{"compound": "Ti₂PbBaO₆", "space_group": "#225", "method": "DFT-r2SCAN", "mean atomic volume [Å^3/atom]": 12.5}